Simulation summary

r²SCAN+rVV10 gives CO₂ on the clean wurtzite ZnO(101̄0) surface (molecular adsorption, coverage 0.75 nm⁻²) a shortest bond from adsorbate O to surface Zn of 2.02 Å, a shortest bond from adsorbate C to surface O of 1.37 Å and a largest change in C-O bond length on adsorption of 0.106 Å.